First-principles data

* reaction Ru(chd)(CO)3* + O* → Ru(CO)3* + cyclo[CH(O)CH2CH2CHCHCH]* on Ru(0001), chd: 1,3-cyclohexadiene: r²SCAN+rVV10//rev-vdW-DF2 (remark: this method puts whole depositions too far uphill) reaction energy with each species adsorbed separately 0.35 eV
* clean Mo(110), reaction Mo(PhEt)2 → C16H19Mo* + H* (by C-H scission; Mo(PhEt)2 = bis(ethylbenzene)molybdenum) at a full inhibitor layer of trimethoxy(propyl)silane (bound by Si(nPr)(OMe)3 → SiC5H13O2* + CH2O* + ½ H2; 2.0 per nm²), supercell area of 1.54 nm²: r²SCAN+rVV10 (remark: not checked against measurements) reaction energy to the adsorbed products, relative to the separated reactants -0.82 eV